crystal, symmetry, system, method, remark, result
L12 Fe3Pt, "Pm-3m, #221", -, DFT (r2SCAN), doubtful: this method may have relaxed the cell to another structure than the given one, elastic constant C33 250.9 GPa; elastic constant C44 27.98 GPa
B2AsSb, "R3m, #160", -, DFT (r2SCAN), -, elastic constant C33 294.9 GPa; elastic constant C44 97.97 GPa; Poisson's ratio (Hill average) 0.152; Vickers hardness (empirical estimate) 16.16 GPa; longitudinal speed of sound in a polycrystal 6.766 km/s; transverse speed of sound in a polycrystal 4.332 km/s
Sr4ZnCdPb4O2S12, "P-4, #81", -, DFT (r2SCAN), -, elastic constant C33 77.43 GPa; elastic constant C44 15.07 GPa; Poisson's ratio (Hill average) 0.307; longitudinal speed of sound in a polycrystal 3.730 km/s; transverse speed of sound in a polycrystal 1.968 km/s; elastic Debye temperature 220.1 K
Sc4AsSe3, "I4/mmm, #139", -, DFT (PBEsol), -, elastic constant C33 202.4 GPa; elastic constant C44 31.56 GPa; Poisson's ratio (Hill average) 0.269; longitudinal speed of sound in a polycrystal 5.493 km/s; transverse speed of sound in a polycrystal 3.086 km/s; elastic Debye temperature 378.6 K
PbSi3CGe3, P3m1, -, GFN1-xTB (tight binding), -, elastic constant C33 157.1 GPa; elastic constant C44 27.39 GPa; Poisson's ratio (Hill average) 0.305; longitudinal speed of sound in a polycrystal 5.124 km/s; transverse speed of sound in a polycrystal 2.712 km/s; elastic Debye temperature 324.0 K
YAgPb, "P6_3/mmc, #194", -, DFT (PBEsol), -, elastic constant C33 76.57 GPa; elastic constant C44 37.66 GPa; Poisson's ratio (Hill average) 0.291; longitudinal speed of sound in a polycrystal 3.536 km/s; transverse speed of sound in a polycrystal 1.918 km/s; elastic Debye temperature 221.4 K
Sr2Cu2BiSb, "P-4m2, #115", -, hybrid DFT (HSE06), -, elastic constant C33 97.69 GPa; elastic constant C44 5.35 GPa; Poisson's ratio (Hill average) 0.359; longitudinal speed of sound in a polycrystal 3.149 km/s; transverse speed of sound in a polycrystal 1.475 km/s; elastic Debye temperature 165.1 K
BaHSI, "P6_3mc, #186", -, DFT-LDA, -, elastic constant C33 34.15 GPa; elastic constant C44 8.68 GPa; Poisson's ratio (Hill average) 0.413; longitudinal speed of sound in a polycrystal 2.686 km/s; transverse speed of sound in a polycrystal 1.034 km/s; elastic Debye temperature 111.4 K
Hf2Co3Si, "P6_3/mmc, #194", -, DFT (r2SCAN), -, elastic constant C33 382.0 GPa; elastic constant C44 65.98 GPa; Poisson's ratio (Hill average) 0.288; longitudinal speed of sound in a polycrystal 5.454 km/s; transverse speed of sound in a polycrystal 2.978 km/s; elastic Debye temperature 416.7 K
TaTi3Bi2P2, "P3m1, #156", -, DFT (PBEsol), -, elastic constant C33 185.6 GPa; elastic constant C44 107.5 GPa; Poisson's ratio (Hill average) 0.256; longitudinal speed of sound in a polycrystal 4.887 km/s; transverse speed of sound in a polycrystal 2.799 km/s; elastic Debye temperature 350.5 K
Pt3Ni3GeSi5, "P4mm, #99", -, DFT (r2SCAN), -, elastic constant C33 393.9 GPa; elastic constant C44 89.09 GPa; Poisson's ratio (Hill average) 0.325
CoReAs2, "P6_3/mmc, #194", -, DFT (PBEsol), -, elastic constant C33 349.5 GPa; elastic constant C44 142.0 GPa; Poisson's ratio (Hill average) 0.370
YTiGe, P4/nmm, -, DFT (PBEsol), -, elastic constant C33 166.1 GPa; elastic constant C44 53.94 GPa; Poisson's ratio (Hill average) 0.271; longitudinal speed of sound in a polycrystal 5.333 km/s; transverse speed of sound in a polycrystal 2.992 km/s; elastic Debye temperature 363.1 K
Rb2NaP, "P6_3/mmc, #194", -, DFT-LDA, -, elastic constant C33 27.03 GPa; elastic constant C44 11.22 GPa; Poisson's ratio (Hill average) 0.256; longitudinal speed of sound in a polycrystal 3.358 km/s; transverse speed of sound in a polycrystal 1.924 km/s; elastic Debye temperature 202.6 K
ordered Mg0.5Cd0.5Te, "P-4m2, #115", -, AM05, -, elastic constant C33 46.91 GPa; elastic constant C44 18.06 GPa; Poisson's ratio (Hill average) 0.338; longitudinal speed of sound in a polycrystal 3.389 km/s; transverse speed of sound in a polycrystal 1.675 km/s; elastic Debye temperature 172.3 K
CaLiGa3, "I-4m2, #119", on the lattice of CaZnGa3, hybrid DFT (HSE06), -, elastic constant C33 92.94 GPa; elastic constant C44 31.45 GPa; Poisson's ratio (Hill average) 0.234; longitudinal speed of sound in a polycrystal 4.700 km/s; transverse speed of sound in a polycrystal 2.771 km/s; elastic Debye temperature 339.2 K